Calculated properties

1. Ca4MgSe5 in R-3m: GGA-PBEsol total (electronic + ionic) dielectric constant 13.0
2. ZnCN2 in I-42d, -1.5% uniaxial strain along [110]: r2SCAN meta-GGA total (electronic + ionic) dielectric constant 6.8